{"compound": "Ca3S2Se", "space_group": "P-3m1, trigonal", "method": "DFT (PBEsol)", "elastic constant C13 [GPa]": 37.28, "elastic constant C33 [GPa]": 100.3, "elastic constant C44 [GPa]": 47.18, "Poisson's ratio (Hill average)": 0.224, "longitudinal speed of sound in a polycrystal [km/s]": 5.952, "transverse speed of sound in a polycrystal [km/s]": 3.550}
{"compound": "BaCuZnGa", "space_group": "R3m, rhombohedral", "method": "DFT (PBEsol)", "elastic constant C13 [GPa]": 19.21, "elastic constant C33 [GPa]": 77.94, "elastic constant C44 [GPa]": 10.85, "Poisson's ratio (Hill average)": 0.301, "longitudinal speed of sound in a polycrystal [km/s]": 3.636, "transverse speed of sound in a polycrystal [km/s]": 1.939}
{"compound": "In2GaAl2As5", "space_group": "I-4m2", "method": "DFT (PBEsol)", "elastic constant C13 [GPa]": 49.32, "elastic constant C33 [GPa]": 93.96, "elastic constant C44 [GPa]": 43.84, "Poisson's ratio (Hill average)": 0.276, "Vickers hardness (empirical estimate) [GPa]": 5.115, "longitudinal speed of sound in a polycrystal [km/s]": 4.749}
{"compound": "BeMg4S3Te2", "space_group": "R3m", "method": "DFT (PBEsol)", "elastic constant C13 [GPa]": 33.28, "elastic constant C33 [GPa]": 101.7, "elastic constant C44 [GPa]": 6.17, "Poisson's ratio (Hill average)": 0.421, "longitudinal speed of sound in a polycrystal [km/s]": 4.409, "transverse speed of sound in a polycrystal [km/s]": 1.630}
{"compound": "Pb2SnI6", "space_group": "R-3m", "method": "DFT-LDA", "elastic constant C13 [GPa]": 11.36, "elastic constant C33 [GPa]": 23.19, "elastic constant C44 [GPa]": 8.10, "Poisson's ratio (Hill average)": 0.289}
{"compound": "ZrSHCl", "space_group": "R3m, rhombohedral", "method": "DFT-LDA", "elastic constant C13 [GPa]": 11.97, "elastic constant C33 [GPa]": 52.60, "elastic constant C44 [GPa]": 12.19, "Poisson's ratio (Hill average)": 0.249}
{"compound": "CsTlPb2Cl6", "space_group": "R3", "method": "DFT (PBEsol)", "elastic constant C13 [GPa]": 18.37, "elastic constant C33 [GPa]": 20.25, "elastic constant C44 [GPa]": 8.80, "Poisson's ratio (Hill average)": 0.379, "longitudinal speed of sound in a polycrystal [km/s]": 2.477, "transverse speed of sound in a polycrystal [km/s]": 1.092}
{"compound": "SrMg2Y", "space_group": "P4/mmm", "method": "vdW-DF3-opt2", "elastic constant C13 [GPa]": 23.89, "elastic constant C33 [GPa]": 40.78, "elastic constant C44 [GPa]": 25.00, "Poisson's ratio (Hill average)": 0.272}
{"compound": "YZrP2", "space_group": "P4/mmm, tetragonal", "method": "DFT (PBEsol)", "elastic constant C13 [GPa]": 29.10, "elastic constant C33 [GPa]": 304.7, "elastic constant C44 [GPa]": 51.51, "Drude plasma energy (mean over directions) [eV]": 5.190, "Drude plasma energy (in the basal plane) [eV]": 5.070, "Drude plasma energy (along c) [eV]": 5.422}
{"compound": "LiTaTe2", "space_group": "P63/mmc", "method": "DFT (PBEsol)", "elastic constant C13 [GPa]": 35.88, "elastic constant C33 [GPa]": 78.20, "elastic constant C44 [GPa]": 35.64, "Poisson's ratio (Hill average)": 0.233, "longitudinal speed of sound in a polycrystal [km/s]": 3.558, "transverse speed of sound in a polycrystal [km/s]": 2.098}
{"compound": "V2MoRu", "space_group": "P4/mmm", "method": "DFT (PBEsol)", "elastic constant C13 [GPa]": 162.3, "elastic constant C33 [GPa]": 470.2, "elastic constant C44 [GPa]": 97.95, "Poisson's ratio (Hill average)": 0.304, "longitudinal speed of sound in a polycrystal [km/s]": 6.782, "transverse speed of sound in a polycrystal [km/s]": 3.602}
{"compound": "Cd3Mg2STe4", "space_group": "R3m, rhombohedral", "method": "DFT (PBEsol)", "elastic constant C13 [GPa]": 29.03, "elastic constant C33 [GPa]": 67.95, "elastic constant C44 [GPa]": 11.45, "Poisson's ratio (Hill average)": 0.355, "longitudinal speed of sound in a polycrystal [km/s]": 3.487, "transverse speed of sound in a polycrystal [km/s]": 1.655}